1. α-Al2O3(0001) slab with a fluorinated surface holding 10.2 F per nm², reaction Al* + 3 F* + 3 HNMe2(g) → Al vacancy + Al(NMe2)3(g) + 3 HF(g) at a top Al atom (originally bonded to 3 F and 3 O), with surface reconstruction, 1.37 nm² surface cell: HSE06-D3(BJ)//r2SCAN+rVV10 (remark: r2SCAN+rVV10 missed its lab check on which materials etch; the starting site has a lower form; the surface has many rebuilt forms, and lower ones may exist) net reaction energy per atom removed 7.52 eV
2. (0001) facet of LaF3, reaction La* + 3 F* + 2 SiI4(g) → La vacancy + LaFI2(g) + 2 SiFI3(g) at a top La atom (originally bonded to 9 F), lateral cell area of 1.33 nm²: RPBE//r2SCAN+rVV10 (remark: r2SCAN+rVV10 missed its lab check on which materials etch) net reaction energy per atom removed 2.31 eV
3. bare bixbyite Y2O3(111), reaction Y* + 3 HCl(g) + PMe3(g) → Y vacancy holding 3 H + YCl3(PMe3)(g) at a top Y atom (originally bonded to 5 O), 1.94 nm² cell: ωB97M-V//r2SCAN+rVV10 (remark: not checked against measurements) net reaction energy per atom removed -1.50 eV
4. ZnF2 (bulk) in P42/mnm, etch reaction ZnF2(s) + CH3OH(g) → ZnF(OCH3)(g) + HF(g): HSE06-D3(BJ)//r2SCAN+rVV10 (remark: only r2SCAN+rVV10 has a lab check's verdict) net reaction energy per atom removed 2.94 eV
5. fluorinated (10-10) facet of wurtzite-phase ZnO carrying 11.9 F per square nanometre, reaction Zn* + 2 F* + 2 CH4(g) → Zn vacancy + Zn(CH3)2(g) + 2 HF(g) at a top Zn atom (originally bonded to 4 F and 1 O), lateral cell area of 1.34 nm²: r2SCAN+rVV10 (remark: this method missed its lab check on which materials etch; the surface is metastable, as it has a lower form) net reaction energy per atom removed 4.56 eV
6. chlorinated monoclinic HfO2(-111), with 9.2 Cl per nm², reaction Hf* + 4 Cl* + CH3CN(g) → Hf vacancy + HfCl4(CH3CN)(g) at a top Hf atom (originally bonded to 4 O and 3 Cl), 1.31 nm² cell: ωB97M-V//r2SCAN+rVV10 (remark: not checked against measurements; includes the strain of a crowded layer; may include a rearrangement of the surface) net reaction energy per atom removed 1.02 eV
7. AlF3 in the amorphous phase, reaction Al* + 3 F* + 2 HI(g) → Al vacancy + AlFI2(g) + 2 HF(g) at a top Al atom (originally bonded to 5 F), lateral cell area of 1.39 nm²: HSE06-D3(BJ)//r2SCAN+rVV10 (remark: r2SCAN+rVV10 missed its lab check on which materials etch; one site of one small amorphous model) net reaction energy per atom removed 4.34 eV
8. bulk ZrF4 in C2/c, etch reaction ZrF4(s) + 2 NH3(g) → ZrF2(NH2)2(g) + 2 HF(g): HSE06-D3(BJ)//r2SCAN+rVV10 (remark: only r2SCAN+rVV10 has a lab check's verdict) net reaction energy per atom removed 4.68 eV
9. HfF4 (100) with one HfF4 unit added, reaction Hf* + 4 F* + 3 Al(CH3)3(g) → HfF(CH3)3(g) + 3 AlF(CH3)2(g) at the added Hf atom (originally bonded to 6 F), lateral cell area of 1.52 nm²: HSE06-D3(BJ)//r2SCAN+rVV10 (remark: r2SCAN+rVV10 missed its lab check on which materials etch) net reaction energy per atom removed 2.43 eV
10. bulk MgCl2 in R-3m, etch reaction MgCl2(s) + Hacnac(g) → MgCl(acnac)(g) + HCl(g) (acnac = 4-iminopent-2-en-2-olate): r2SCAN+rVV10 net reaction energy per atom removed 2.24 eV
11. NiCl2(10-14), reaction Ni* + 2 Cl* + CO(g) → Ni vacancy + NiCl2(CO)(g) at a top Ni atom (originally bonded to 5 Cl), 1.44 nm² cell: r2SCAN+rVV10 (remark: not checked against measurements; another spin state is close in energy) net reaction energy per atom removed 2.54 eV
12. HfF4 (100) with one HfF4 unit added, reaction Hf* + 4 F* + 2 HBr(g) → HfF2Br2(g) + 2 HF(g) at the added Hf atom (originally bonded to 6 F), lateral cell area of 1.52 nm²: RPBE//r2SCAN+rVV10 (remark: r2SCAN+rVV10 missed its lab check on which materials etch) net reaction energy per atom removed 0.32 eV
13. (010) facet of YF3, reaction Y* + 3 F* + 2 H2(g) → Y vacancy + YH2F(g) + 2 HF(g) at a top Y atom (originally bonded to 8 F), lateral cell area of 1.66 nm²: ωB97M-V//r2SCAN+rVV10 (remark: r2SCAN+rVV10 missed its lab check on which materials etch) net reaction energy per atom removed 11.32 eV
14. amorphous HfOF2, reaction Hf* + 4 F* + 2 HCl(g) → Hf vacancy + HfF2Cl2(g) + 2 HF(g) at a top Hf atom (originally bonded to 6 F), 1.39 nm² cell: ωB97M-V//r2SCAN+rVV10 (remark: r2SCAN+rVV10 missed its lab check on which materials etch; one site of one small amorphous model) net reaction energy per atom removed 3.42 eV
15. bulk MgF2 in P42/mnm, etch reaction MgF2(s) + CH3OH(g) → MgF(OCH3)(g) + HF(g): r2SCAN+rVV10 net reaction energy per atom removed 5.03 eV
16. Ga2O3 (bulk) in C2/m, etch reaction 1/2 Ga2O3(s) + 3 HCl(g) + PMe3(g) → GaCl3(PMe3)(g) + 1.5 H2O(g): RPBE//r2SCAN+rVV10 (remark: only r2SCAN+rVV10 has a lab check's verdict) net reaction energy per atom removed -2.18 eV
17. clean CuO(111) surface, reaction Cu* + 2 HCOOH(g) → Cu vacancy holding 2 H + Cu(HCOO)2(g) at a top Cu atom (originally bonded to 3 O), lateral cell area of 1.39 nm²: HSE06-D3(BJ)//r2SCAN+rVV10 (remark: r2SCAN+rVV10 missed its lab check on which materials etch; another spin state is close in energy; r2SCAN+rVV10 distorts this crystal's cell) net reaction energy per atom removed -0.06 eV
18. bare MgO(100), reaction Mg* + 2 Hacac(g) → Mg vacancy holding 2 H + Mg(acac)2(g) at a top Mg atom (originally bonded to 5 O), 1.41 nm² cell: ωB97M-V//r2SCAN+rVV10 (remark: r2SCAN+rVV10 missed its lab check on which materials etch) net reaction energy per atom removed -0.14 eV
19. GaF3 (01-12) with one GaF3 unit added, reaction Ga* + 3 F* + 3 SiCl4(g) → GaCl3(g) + 3 SiFCl3(g) at the added Ga atom (originally bonded to 6 F), lateral cell area of 2.01 nm²: rev-vdW-DF2//r2SCAN+rVV10 (remark: r2SCAN+rVV10 missed its lab check on which materials etch) net reaction energy per atom removed -0.39 eV
20. ZrO2(-111) (monoclinic, fluorinated surface, 18.0 F/nm²), reaction Zr* + 4 F* + SiCl4(g) → Zr vacancy + ZrF3Cl(g) + SiFCl3(g) at a top Zr atom (originally bonded to already come out onto the surface, 6.4 Å from its site, and has 6 F), with surface reconstruction, 1.33 nm² surface cell: HSE06-D3(BJ)//r2SCAN+rVV10 (remark: r2SCAN+rVV10 missed its lab check on which materials etch; the surface has many rebuilt forms, and lower ones may exist; the surface is metastable, as it has a lower form) net reaction energy per atom removed 2.17 eV
21. CoCl2 (bulk) in R-3m, etch reaction CoCl2(s) + CO(g) → CoCl2(CO)(g): HSE06-D3(BJ)//r2SCAN+rVV10 (remark: only r2SCAN+rVV10 has a lab check's verdict; another spin state is close in energy) net reaction energy per atom removed 2.28 eV
22. fluorinated monoclinic ZrO2(-111), with 18.0 F per nm², reaction Zr* + 4 F* + 4 CH3OH(g) → Zr vacancy + Zr(OCH3)4(g) + 4 HF(g) at a top Zr atom (originally bonded to already come out onto the surface, 6.4 Å from its site, and has 6 F), in a rebuilt form of the surface, 1.33 nm² cell: HSE06-D3(BJ)//r2SCAN+rVV10 (remark: r2SCAN+rVV10 missed its lab check on which materials etch; the surface has many rebuilt forms, and lower ones may exist; the surface is metastable, as it has a lower form) net reaction energy per atom removed 4.19 eV
23. bare rutile TiO2(110), reaction Ti* + 4 Hacac(g) → Ti vacancy holding 4 H + Ti(acac)4(g) at a top Ti atom (originally bonded to 5 O), 1.15 nm² cell: HSE06-D3(BJ)//r2SCAN+rVV10 (remark: r2SCAN+rVV10 missed its lab check on which materials etch; sensitive to the slab's thickness) net reaction energy per atom removed -0.45 eV
24. fluorinated (111) facet of bixbyite In2O3 carrying 3.4 F per square nanometre, reaction In* + 3 F* + 3 SiBr4(g) → In vacancy + InBr3(g) + 3 SiFBr3(g) at a top In atom (originally bonded to 3 O and 3 F), lateral cell area of 1.78 nm²: rev-vdW-DF2//r2SCAN+rVV10 (remark: r2SCAN+rVV10 missed its lab check on which materials etch) net reaction energy per atom removed 1.70 eV
25. 5-coordinated surface site of ScF3 (100), reaction Sc* + 3 F* + CO(g) → Sc vacancy + ScF3(CO)(g) at a top Sc atom (originally bonded to 5 F), lateral cell area of 1.62 nm²: RPBE//r2SCAN+rVV10 (remark: not checked against measurements; the vacancy's form may be peculiar to r2SCAN+rVV10) net reaction energy per atom removed 4.19 eV
26. CuCl2(001), reaction Cu* + 2 Cl* + 2 CH3CN(g) → Cu vacancy + CuCl2(CH3CN)2(g) at a top Cu atom (originally bonded to 4 Cl), 1.67 nm² cell: rev-vdW-DF2//r2SCAN+rVV10 (remark: not checked against measurements; a lower magnetic state may exist; its electronic state is in doubt) net reaction energy per atom removed 1.71 eV
27. NiF2 (bulk) in P42/mnm, etch reaction NiF2(s) + Hhfac(g) → NiF(hfac)(g) + HF(g): r2SCAN+rVV10 net reaction energy per atom removed 2.73 eV
28. (01-12) facet of InF3, reaction In* + 3 F* + SiI4(g) → In vacancy + InF2I(g) + SiFI3(g) at a top In atom (originally bonded to 6 F), lateral cell area of 1.17 nm²: ωB97M-V//r2SCAN+rVV10 (remark: r2SCAN+rVV10 missed its lab check on which materials etch) net reaction energy per atom removed 3.25 eV